DFT results

compound  symmetry  system  method  remark  result
Fe3TlCd2  P4/mmm  -  LDA  -  C13 109.9 GPa; C33 134.2 GPa; C44 64.35 GPa; largest single-site spin moment (m_max) 2.503 Bohr magnetons; magnetocrystalline anisotropy energy (MAE, easy axis positive) -0.506 meV atom⁻¹; magnetocrystalline anisotropy energy per unit volume (positive values favor an easy axis) -5.345 MJ/m³
Y3CoAl3Si2  P-62m  +1.5% shear, axes [0001] and [1-100]  rVV10  -  N(E) within ~0.2 eV of EF 0.294 states/eV per atom; E(ε) − E(0) 1.295 meV atom⁻¹; shear stress 1.458 GPa
NbVRu4Zn2  P4/mmm  +0.5% uniaxial strain along [110]  PET-OMAD-S (machine-learned potential)  -  E(ε) − E(0) 0.307 meV atom⁻¹; uniaxial stress (tension positive) 1.472 GPa
Ca2LaNbO6  P2_1/c  -0.5% axial strain in the [001] direction  r²SCAN  -  hole effective mass (harmonic mean over directions) 3.093 m0; E(ε) − E(0) 0.172 meV atom⁻¹; uniaxial stress (tension positive) -0.642 GPa
Li2ZnGeS4  Aem2  -  BEEF-vdW  doubtful: it includes the strain energy of another functional's geometry  formation enthalpy -0.97 eV/atom
CuCr4AlSe8  F-43m  +2% uniaxial strain along [110], other dimensions held  GGA-PBEsol  -  largest single-site spin moment (m_max) 2.773 Bohr magnetons; E(ε) − E(0) 2.812 meV atom⁻¹; uniaxial stress (tension positive) 2.524 GPa
MgMn2SSe2  Imm2  on the lattice of MgZn2SSe2  MACE-MPA-0 (machine-learned potential)  -  B0 57 GPa
ordered Cd0.75Hg0.25Se0.25S0.75  Ima2  -  Stillinger-Weber (force field)  -  Voigt–Reuss–Hill shear modulus 34.26 GPa; polycrystalline Young's modulus (Hill) 86.41 GPa; max. Γ phonon freq. (computed cell) 367.4 cm-1; total energy with respect to the Amm2-ordered phase -3.069 meV atom⁻¹; Poisson's ratio νH in the Hill approximation 0.261; vL (polycrystal) 4.281 km s⁻¹